{"formula": "trigonal K3Na(SeO4)2", "xc": "HSE06", "calculated band gap [eV]": 6.02}
{"formula": "hexagonal YSF (0001)/trigonal BaMg2As2 (0001) interface", "xc": "r²SCAN+rVV10", "work of separation [J/m²]": 1.01, "shortest distance across [Å]": 1.92, "interface dipole [eV]": 1.37}